Calculated properties

[r²SCAN] CdHg3ZnSe5 (100) (Imm2, #44), 8.5 Å thick film: electron affinity χ = 4.56 eV